Simulation summary

According to N12-SX, SrLa2SnO6 in P21/c has a calculated min. direct gap of 3.529 eV.